DFT (r2SCAN) predicts that ReAl$_{3}$O$_{6}$ (R$\bar{3}$, no. 148) has a bulk modulus of 262 GPa. r2SCAN+rVV10 gives CsBa$_{3}$CN$_{5}$F$_{4}$ (Cmme, no. 67) a bulk modulus of 46 GPa.